Simulation summary

GdTe (space group P-6m2) was studied in r2SCAN, where its modulus of rigidity (G) equals 36 GPa and its elastic modulus equals 91 GPa.
La₃V₄O₁₂ (space group Pmmm) was studied in PBE, where its modulus of rigidity (G) equals 92 GPa and its elastic modulus equals 237 GPa.
LiAuF4 (space group C2/c) was studied in r2SCAN, where its modulus of rigidity (G) equals 16.9 GPa and its elastic modulus equals 43 GPa.
Na₂Ga₃H₁₁ (space group Pm) was studied in r2SCAN, where its modulus of rigidity (G) equals 5.4 GPa and its elastic modulus equals 13 GPa.
CsRbTeO3 (space group P-3m1) was studied in r2SCAN+rVV10, where its modulus of rigidity (G) equals 11 GPa and its elastic modulus equals 28 GPa.
Within r2SCAN, Lu₃In (space group Pm-3m) is found to have a modulus of rigidity (G) of 35 GPa and an elastic modulus of 88 GPa.
Within r2SCAN, LiAlO₂ (space group P6₃mc) is found to have a modulus of rigidity (G) of 63 GPa and an elastic modulus of 165 GPa.
Within r2SCAN, MgCoAl₅ (space group P4/mmm) is found to have a modulus of rigidity (G) of 54 GPa and an elastic modulus of 137 GPa.
FeGa₂S₄ (space group I-42m) was studied in r2SCAN+rVV10, where its modulus of rigidity (G) equals 30 GPa and its elastic modulus equals 76 GPa.
K₂HgBr₄ (space group Fd-3m) was studied in r2SCAN+rVV10, where its modulus of rigidity (G) equals 3.5 GPa and its elastic modulus equals 9.8 GPa.
Within r2SCAN, ZrRuSi (space group P-62m) is found to have a modulus of rigidity (G) of 108 GPa and an elastic modulus of 275 GPa.
LaZn₃ (space group Cmcm) was studied in PBE, where its modulus of rigidity (G) equals 20.7 GPa and its elastic modulus equals 56 GPa.
Within r2SCAN, YZnSn₂ (space group P4/nmm) is found to have a modulus of rigidity (G) of 35 GPa and an elastic modulus of 88 GPa.
Within r2SCAN, VMn (space group Pm-3m) (no spin) is found to have a modulus of rigidity (G) of 138 GPa and an elastic modulus of 353 GPa.
BaAlBO₄ (space group P31c) was studied in r2SCAN, where its modulus of rigidity (G) equals 55.6 GPa and its elastic modulus equals 145 GPa.
Within r2SCAN, HfNi₂Si₃ (space group I4/mmm) is found to have a modulus of rigidity (G) of 103.1 GPa and an elastic modulus of 259 GPa.